CoFI in P21/m
functional: BEEF-vdW
net magnetic moment: 1.00 μB per atom

In2 Pd1 Pt1 in Fm-3m, no. 225, on the lattice of PdNiIn2
functional: HSE06 hybrid DFT
lowest optical phonon at the zone centre (negative if imaginary): 106.9 cm⁻¹

Ga1 In1 S1 Se1 in R3m, no. 160
functional: MACE-MPA-0+D3(BJ) (machine-learned potential)
lowest optical phonon at the zone centre (negative if imaginary): 26.44 cm⁻¹

Ag3 Cl2 I2 Na1 in C2, no. 5
functional: GGA-PBEsol
lowest optical phonon at the zone centre (negative if imaginary): 23.59 cm⁻¹
mean electronic relative permittivity: 4.177
long-wavelength refractive index (mean over directions): 2.044

AgIn5S8 in P-42m
functional: GGA-PBEsol
remark: without LO-TO splitting
highest zone-center phonon frequency: 346 cm⁻¹

Bi2 Ca1 S4 in R-3m, no. 166
functional: rVV10
hole mass (harmonic mean over directions): 0.537 m_e
shear modulus (Hill average): 24.31 GPa
Young's modulus (Hill average): 60.93 GPa
elastic constant C11: 93.61 GPa
elastic constant C12: 27.84 GPa

CaZnAl in P4/nmm
functional: GGA-PBEsol
lowest optical phonon at the zone centre (negative if imaginary): 77.96 cm⁻¹
resistivity from phonons at 300 K (in the basal plane): 17.02 μΩ cm
resistivity from phonons at 300 K (along c): 66.28 μΩ cm
electron-phonon coupling constant λ: 0.449
electrons' mean free path at 300 K: 6.617 nm

Ta3MoN2 in P3m1
functional: GGA-PBEsol
remark: without LO-TO splitting
highest zone-center phonon frequency: 565 cm⁻¹

Au1 Pd1 Sc1 Zn1 in F-43m, no. 216
functional: HSE06 hybrid DFT
computed band gap: 0.00 eV

K1 Li2 Sb1 in Fm-3m, no. 225
functional: AM05
formation energy: -0.47 eV per atom

In2AlGaN2Sb2 in Pm
functional: HSE06 hybrid DFT
formation energy: -0.04 eV per atom

B1 MgSe, -4.5% uniaxial strain along [111]
functional: DFT-LDA
lowest optical phonon at the zone centre (negative if imaginary): 205.3 cm⁻¹
mean electronic relative permittivity: 6.758
long-wavelength refractive index (mean over directions): 2.600
birefringence (extraordinary less ordinary index): -0.011
observed: unstrained MgSe (rock salt, Fm-3m): electronic permittivity = 5.9, refractive index = 2.44 (at 589 nm)

Ca1 Pt2 Ti1 Zr1 in I-4m2, no. 119
functional: GGA-PBEsol
elastic constant C33: 160.0 GPa
elastic constant C44: 32.65 GPa
Drude plasma energy (mean over directions): 3.117 eV
Drude plasma energy (in the basal plane): 2.991 eV
Drude plasma energy (along c): 3.355 eV
resistivity times mean free path, ρλ (mean over directions): 19.95 10⁻¹⁶ Ω m²

Al1 Pd1 Sb1 in F-43m, no. 216
functional: DFT-LDA
remark: without LO-TO splitting
highest zone-center phonon frequency: 211 cm⁻¹

Hf3 Ir1 Zr2 in R-3m, no. 166
functional: GGA-PBEsol
lowest optical phonon at the zone centre (negative if imaginary): 49.08 cm⁻¹
resistivity from phonons at 300 K (in the basal plane): 58.34 μΩ cm
resistivity from phonons at 300 K (along c): 37.31 μΩ cm
electron-phonon coupling constant λ: 0.515
electrons' mean free path at 300 K: 3.194 nm

Mg3 S7 Se1 Zn5 in P3m1, no. 156
functional: GGA-PBEsol
elastic Debye temperature: 326.2 K

Be1 Hg3 S4 in I-42m, no. 121
functional: PET-OMat-S+D3(BJ) (machine-learned potential)
formation energy: -0.41 eV per atom

Ge1 Pt5 in C2/m, no. 12
functional: r2SCAN meta-GGA
bulk modulus: 220 GPa

Ga1 Pb1 Sc3 in Pm-3m, no. 221
functional: DFT-LDA
shear modulus (Hill average): 39.31 GPa
Young's modulus (Hill average): 97.92 GPa
elastic constant C11: 173.8 GPa
elastic constant C12: 9.29 GPa
elastic constant C44: 22.77 GPa
Poisson's ratio (Hill average): 0.246

O6 Ti2 Zr1 in Cm, no. 8, at 10 GPa
functional: AK13
computed band gap: 3.39 eV

C1 Hf2 N2 V2 in Imm2, no. 44
functional: SG4
density of states within about 0.2 eV of the Fermi level: 0.570 states/eV per atom

Ta2NbWRu2 in Cmmm, +1.5% uniaxial strain along [001]
functional: r2SCAN meta-GGA
remark: without LO-TO splitting
highest zone-center phonon frequency: 238 cm⁻¹

Cd2 Mg1 S2 Se4 Zn3 in P1, no. 1
functional: WC
mean electron effective mass: 0.12 electron masses

BaCuAg in Amm2
functional: GGA-PBEsol
volume: 26.0 Å³ per atom

C5 Si4 Zr1 in P3m1, no. 156
functional: r2SCAN meta-GGA
density: 3.819 g/cm³
mean distance to the nearest neighbour: 1.919 Å
lattice constant a: 3.159 Å
lattice constant c: 13.27 Å
mean distance from the Zr site to its 4 nearest neighbours: 2.128 Å

GaAl4P4N in P1
functional: r2SCAN meta-GGA
mean distance from N to its 4 nearest neighbours: 1.963 Å

Br2 Cd3 Cl1 P1 in Pm, no. 6
functional: GGA-PBEsol
remark: doubtful
mean electronic relative permittivity: 4.763
long-wavelength refractive index (mean over directions): 2.182

Cu4 Li1 Nb1 in F-43m, no. 216
functional: r²SCAN-L
formation energy: 0.13 eV per atom

Ca1 La1 Ru2 Sn2 in P4mm, no. 99, +1.5% biaxial strain in the (001) plane
functional: rev-vdW-DF2
volume: 25.4 Å³ per atom

Mg1 Se1 Te2 Zn2 in P3m1, no. 156, +1.2% uniaxial strain along [0001]
functional: SCAN0
computed smallest direct gap: 2.295 eV

Ge1 Sn1 in F-43m, no. 216
functional: PET-MAD-S 1.6 (machine-learned potential)
volume: 29.1 Å³ per atom

NiZnAs in F-43m
functional: MACE-MPA-0 (machine-learned potential)
formation energy: -0.23 eV per atom